Calculated properties

According to B3LYP-D4/C-PCM, the first intermediate in the aqueous cleavage of the Si-Si bond of SiH3-SiH3 (a cluster model of silicon) by NH2O⁻ (3 further explicit waters, etchant at 1 mol/L, associative path; at this point: adduct) has a Si-Si distance (bond to the leaving group) of 2.356 Å, a Si-O distance (new bond) of 1.948 Å and an angle between the new bond and the bond to the leaving group of 93 degrees.

At the DFT (r2SCAN) level, an O atom (bonded to 2 In and 2 Zn; 3.00 Å from the defect) at interstitial H (charge -1; as H on metal; nearest metals Zn at 1.7 Å, Zn at 1.8 Å, In at 2.9 Å, Zn at 3.0 Å and Zn at 3.2 Å) in amorphous In-Zn oxide (In:Zn = 1:2) (remark: such values missed their lab check; a learned potential made the glass; usually not the lowest form at this charge) shows a quadrupole coupling C_Q of ¹⁷O of 2.26 MHz and a field-gradient asymmetry η of 0.88.

At the RPBE on r²SCAN+rVV10 geometries level, a shorted parallel-plate capacitor made of (0001)-oriented WZ Al₀.₆₇Sc₀.₃₃N and (111)-oriented, titanium-terminated TiN electrodes (8 cation planes thick, ordered alloy with zigzag chains of the rarer cation, rock-salt TiN strained to fit the film, abrupt single-domain model, with 1/3 H added for each outermost cation at its top interface, polarized away from the top interface) (remark: the same calculation in HSE06 missed its lab check; the electrode is strained by up to 5.6%) shows an electron barrier (interface that the polarization points away from) of 0.67 eV, an electron barrier (interface that the polarization points toward) of 1.63 eV, a hole barrier (interface that the polarization points away from) of 2.41 eV and a hole barrier (interface that the polarization points toward) of 1.45 eV.

At the r²SCAN on r²SCAN+rVV10 geometries level, N in place of O at the 180° domain wall on (010) in polar orthorhombic (Pca21) HfO2 (with the tetragonal pattern kept and the polar layers in register, at -2% biaxial strain across the polar axis, charge -1, defect at (0.25, 0.75, 0.25) of the non-polar parent's cell, 3-fold O site, one defect per 52 Å² of wall, wall moving with oxygen staying in its cation tetrahedron) (remark: not checked against measurements) shows a barrier for the same area of wall without the defect of 0.190 eV.

According to PBEsol on r²SCAN geometries, one impact of a neutral 25 eV Ar atom on clean Al(111) (normally incident on a substrate at 0 K, aimed 0.1 Å off the outermost aluminum atom, along a line 0.10 Å from top-layer aluminum and 1.54 Å from aluminum 2.5 Å beneath the top) (remark: not checked against measurements; one trajectory, not a mean) has a lasting energy change (of the relaxed slab and whatever left it, at rest, over the untouched slab and the free projectile) of 2.66 eV.

At the PBEsol on HSE06 geometries level, the Mn_Ga–Hᵢ center in wurtzite gallium nitride in P6₃mc (charge +1, spin 2, about Cs symmetry, nucleus: Ga with 4 N at 1.92 to 1.99 Å, 2.78 Å from the atom with the most spin) (remark: the isotropic part lacks core polarization) shows an isotropic ⁶⁹Ga hyperfine coupling a of 16.2 MHz and an axial ⁶⁹Ga hyperfine coupling b (A∥ = a + 2b) of 1.22 MHz.

At the ωB97X-D3(BJ) level, the pre-reaction complex of the gas-phase ligand exchange SnCl₂ + SiH₂I₂ → SnClI + SiH₂ClI (S = 0) shows a Sn-Cl distance (bond that the reaction breaks) of 2.40 Å, a Sn-Cl Mayer bond order (bond that the reaction breaks) of 0.87, a Si-I distance (bond that the reaction breaks) of 2.46 Å, a Si-I Mayer bond order (bond that the reaction breaks) of 1.00, a Sn-I distance (bond that the reaction forms) of 3.07 Å and a Sn-I Mayer bond order (bond that the reaction forms) of 0.38.

At the PBEsol on HSE06 geometries level, the Al_Hf–Va_O center in o-hafnium oxide in Pca2₁ (charge +2, spin 1/2, on the O site with 4 Hf at a mean 2.18 Å, about C1 symmetry, nucleus: Hf with 7 O at 2.05 to 2.28 Å, 3.7 Å from the atom with the most spin) (remark: the electron may be partly the host's own) shows a net spin on the atom (in its Voronoi cell) of 0.000 electrons.